First-principles data

r2SCAN+rVV10 shifted to the HSE06 gap gives SrCaMgAs2 in Cmc2_1 a refractive index extrapolated to infinite wavelength of 2.78, an optical permittivity ε_opt of 7.73, an index of refraction at 589 nm of 3.23, a double refraction at long wavelengths of 0.026, a 589 nm birefringence of 0.016 and a photon energy at which the direct absorption coefficient reaches 1 μm⁻¹ of 2.10 eV.
r2SCAN+U shifted to the HSE06 gap predicts that VSi2O6 in C2/c has a refractive index extrapolated to infinite wavelength of 1.86, an optical permittivity ε_opt of 3.46, an index of refraction at 589 nm of 1.93, a double refraction at long wavelengths of 0.087, a 589 nm birefringence of 0.103 and a photon energy at which the direct absorption coefficient reaches 1 μm⁻¹ of 2.65 eV.
r2SCAN shifted to the HSE06 gap gives Ba2Mn2As2O in C2/m a refractive index extrapolated to infinite wavelength of 2.89, an optical permittivity ε_opt of 8.34, an index of refraction at 589 nm of 3.57, a double refraction at long wavelengths of 0.067, a 589 nm birefringence of 0.477 and a photon energy at which the direct absorption coefficient reaches 1 μm⁻¹ of 1.86 eV.
r2SCAN+rVV10 shifted to the HSE06 gap gives NaSbH2Cl8 in C2/m a refractive index extrapolated to infinite wavelength of 1.74, an optical permittivity ε_opt of 3.02, an index of refraction at 589 nm of 1.77, a double refraction at long wavelengths of 0.050, a 589 nm birefringence of 0.050 and an Abbe number of 26.